## reduced-density amorphous InGaZnO4 (ρ = 4.75 g cm⁻³), O atom (bonded to 2 Ga and 1 Zn; 3.43 Å from the defect) at an O vacancy (charge +2; the missing O was bonded to 3 In; nearest metals In at 2.2 Å, In at 2.3 Å, In at 2.6 Å, Ga at 3.3 Å and Zn at 3.7 Å)
LAK on r2SCAN geometries results
remark: such values missed their lab check; a learned potential made the glass; includes a lasting rearrangement of the glass
¹⁷O quadrupolar coupling constant C_Q: 5.39 MHz

## one added water molecule (whole or as two hydroxyls) in amorphous Ga-Zn oxide (Ga:Zn = 1:1), at a site beside a void where it rests at charge 0 as two hydroxyls, with O bonded to Ga at 1.85 Å, Zn at 1.99 Å, Zn at 2.49 Å, and O bonded to Ga at 1.98 Å, Zn at 2.01 Å, Zn at 2.09 Å
DD-PBE0 results
remark: a learned potential made the glass; not checked against measurements, and a related check on crystals missed; one site in one model; includes a lasting rearrangement of the glass
reaction energy for dissociation of the molecule into two hydroxyls: -0.31 eV

## bare alpha-Al2O3 (0001), O atom (in C2H7OSi; bonded to H and Si, and to Al of the surface) of reacted SiMe3(OH) (split into C2H7OSi (on Al and O) and CH3 (on Al)), coverage 0.73 per nm²
r2SCAN ΔSCF on r2SCAN+rVV10 geometries results
remark: its lab check passed, but had no case like this; other products may be lower
EB(O 1s) (adsorbate-free surface E_vac = 0, calibrated to one experimental line): 539.22 eV
O 1s CLS relative to the substrate component: 3.89 eV
initial-state contribution to the substrate-referenced oxygen 1s binding-energy shift: 2.87 eV
final-state component of the O 1s CLS (referenced to the substrate line): 1.02 eV

## an O vacancy in a stack of amorphous SiO2 between Ru(0001) electrodes with 1.1 more O per nm², 10.3 Å from the electrode's outer plane at interface 2, in the amorphous SiO2, at a site bonded to 2 Si, 10.5×10¹³ per cm²
LAK results
remark: one site in one model
charge state adopted at the electrode's Fermi energy: 0.00 e
number of electrons transferred from the defect to the electrode (Bader): 0.00

## borophosphosilicate glass (BPSG) with 3 B and 2 P atoms per 14 Si atoms (Si28B6P4O75 cell), reaction Si-O + H2 → Si-H + H-O of one molecule with one Si-O bond, at one 1.62 Å bond picked as typical, with the attacked Si bonded to 4 O, and the leaving O to 2 Si at an angle of 136° to the bond
r2SCAN on r2SCAN+rVV10 geometries results
remark: not checked against measurements; the glass is a bond-switching model
pre-reaction complex (PRC) formation energy from the free gas molecule and the empty glass host: 0.28 eV

## tetragonal HfO2 (P42/nmc) whose cation sites are 6.25% Al and 3.12% Ce and whose O sites are 1.56% vacant for charge compensation, stress-free, one quasi-random Hf29Al2CeO63 cell
r2SCAN results
remark: the same calculation in r2SCAN+rVV10 missed its lab check; the tetragonal cell is distorted, and is tetragonal only on average
mean static dielectric constant at fixed strain: 30.1
smallest principal static relative permittivity, strain-clamped: 20.3
intermediate principal static dielectric constant (strain-clamped): 33.1
largest principal static dielectric constant at fixed strain: 36.9

## gas-phase reaction SeH(OMe) → SeH2 + HCHO
r2SCAN-D4//ωB97M-V results
remark: not checked against measurements
single-step enthalpy barrier at 298 K: 225.4 kJ mol⁻¹

## diamond cubic elemental silicon, interstitial Sc atom, net spin 2 μB at charge +1 and 3 μB at charge 0
HSE06 results
remark: the spin is unsure
(+/0) charge transition level above the VBM: 0.93 eV
(+/0) charge transition level below the CBM: 0.21 eV
experimental value: Si (Fd-3m): defect level below the conduction band 0.21 eV (for Sc, donor, interstitial, DLTS)